{"formula": "Ni5HfO4(BO3)2", "sg": "Pnma", "xc": "r2SCAN+U", "site magnetic moment (max.) [μ_B]": 1.70, "magnetization [T]": 0.00, "energy by which FM order is favored over the best competing order [meV per magnetic atom]": -16}
{"formula": "NiSiO4", "sg": "Cm", "xc": "r2SCAN+U", "site magnetic moment (max.) [μ_B]": 1.68, "magnetization [T]": 0.13, "energy by which FM order is favored over the best competing order [meV per magnetic atom]": -35}
{"formula": "CaFe2ScN3", "sg": "P42/mmc", "xc": "r²SCAN", "site magnetic moment (max.) [μ_B]": 2.72, "magnetization [T]": 0.00, "energy by which FM order is favored over the best competing order [meV per magnetic atom]": -364.7}
{"formula": "PdInF5", "sg": "C2", "xc": "r²SCAN", "site magnetic moment (max.) [μ_B]": 1.39, "magnetization [T]": 0.00, "energy by which FM order is favored over the best competing order [meV per magnetic atom]": -85}